Calculated properties

## ScLuSi₂O₇ (C2), neutral Si vacancy defect, supercell of 33 atoms
r2SCAN results
cell spin magnetic moment: 4 μB
largest local spin magnetic moment μ_spin: 0.923 μB

## MgGaInO₄ (R3m), Pb-for-In substitution, substitution level 1/4
PBE+D3(BJ) results
remark: doubtful
cell spin magnetic moment: 0.125 μB
largest local spin magnetic moment μ_spin: 0.030 μB

## bcc Fe, Ag at a substitutional site, substitution level 1/32
r2SCAN results
remark: doubtful
cell spin magnetic moment: 82.3 μB

## ZnMgO₂ (P4̄m2), Ag-for-Mg substitution, substitution level 1/8
r2SCAN results
cell spin magnetic moment: 1 μB
largest local spin magnetic moment μ_spin: 0.343 μB